Simulation summary

PtSnBi3 in C2/m by r2SCAN+rVV10 → states at Fermi level with spin-orbit coupling 0.37 per eV per atom
Ba2Au17 in R-3m by r2SCAN → states at Fermi level with spin-orbit coupling 0.19 per eV per atom
TaNi5Zn2 in I4/mmm by r2SCAN → states at Fermi level with spin-orbit coupling 0.32 per eV per atom, cohesive energy with spin-orbit coupling 4.47 eV/atom
CePt2GeSi in P4/nmm by r2SCAN → states at Fermi level with spin-orbit coupling 0.62 per eV per atom
Ag9Au2Zn in P4/mmm by r2SCAN → states at Fermi level with spin-orbit coupling 0.26 per eV per atom
La3NiPt2ZnSn2 in Amm2 by r2SCAN → states at Fermi level with spin-orbit coupling 0.62 per eV per atom
SrLaAuIn in F-43m by r2SCAN → states at Fermi level with spin-orbit coupling 0.79 per eV per atom
Ag4AuSb in Pm by r2SCAN → states at Fermi level with spin-orbit coupling 0.27 per eV per atom
TaMoB2 in Amm2 by r2SCAN → states at Fermi level with spin-orbit coupling 0.37 per eV per atom
Ba2RhPt3Ga4 in P-4m2 by r2SCAN → states at Fermi level with spin-orbit coupling 0.38 per eV per atom
Hf2TiNbC4 in P2/m by r2SCAN → states at Fermi level with spin-orbit coupling 0.21 per eV per atom, cohesive energy with spin-orbit coupling 7.64 eV/atom
La5Pb3C in P63/mcm by r2SCAN → states at Fermi level with spin-orbit coupling 0.90 per eV per atom
HfRh4 in I4/m by r2SCAN → states at Fermi level with spin-orbit coupling 0.74 per eV per atom, cohesive energy with spin-orbit coupling 5.94 eV/atom
MgMnPt2 in P4/mmm by r2SCAN → states at Fermi level with spin-orbit coupling 0.26 per eV per atom, cohesive energy with spin-orbit coupling 4.59 eV/atom
AcSiI in P-3m1 by r2SCAN+rVV10 → states at Fermi level with spin-orbit coupling 0.31 per eV per atom
Y2Au3Ga5 in Cmc21 by r2SCAN → states at Fermi level with spin-orbit coupling 0.30 per eV per atom
BaPt2In in P63/mmc by r2SCAN → states at Fermi level with spin-orbit coupling 0.40 per eV per atom
Y3CoIn3Sn2 in P-62m by r2SCAN → states at Fermi level with spin-orbit coupling 0.26 per eV per atom
ScAsTe in P4/nmm by r2SCAN → states at Fermi level with spin-orbit coupling 0.32 per eV per atom
TaVPd4 in Pmmm by r2SCAN → states at Fermi level with spin-orbit coupling 0.60 per eV per atom
Tl3U3TiS8 in R-3m by r2SCAN+rVV10 → states at Fermi level with spin-orbit coupling 0.35 per eV per atom
Hf2V3Ge4 in P21/c by r2SCAN → states at Fermi level with spin-orbit coupling 0.52 per eV per atom
Ge2AsTe3 in Immm by r2SCAN+rVV10 → states at Fermi level with spin-orbit coupling 0.47 per eV per atom
Ca2CuSn6 in Amm2 by r2SCAN → states at Fermi level with spin-orbit coupling 0.34 per eV per atom
Sr2Rh3PdBi4 in P-4m2 by r2SCAN+rVV10 → states at Fermi level with spin-orbit coupling 0.62 per eV per atom
Ca3Al4Sn2 in P-62m by r2SCAN → states at Fermi level with spin-orbit coupling 0.33 per eV per atom
Sr2PdZn3Sn4 in P-4m2 by r2SCAN → states at Fermi level with spin-orbit coupling 0.35 per eV per atom
CrRuIr2 in Pmm2 by r2SCAN → states at Fermi level with spin-orbit coupling 0.55 per eV per atom, cohesive energy with spin-orbit coupling 5.78 eV/atom
Ti3WC4 in R-3m by r2SCAN → states at Fermi level with spin-orbit coupling 0.23 per eV per atom, cohesive energy with spin-orbit coupling 7.24 eV/atom
Ti3NbSn2N2 in P3m1 by r2SCAN → states at Fermi level with spin-orbit coupling 0.58 per eV per atom
Ta3GaN in Cmcm by r2SCAN → states at Fermi level with spin-orbit coupling 0.38 per eV per atom
Y5MgAu6 in Immm by r2SCAN → states at Fermi level with spin-orbit coupling 0.57 per eV per atom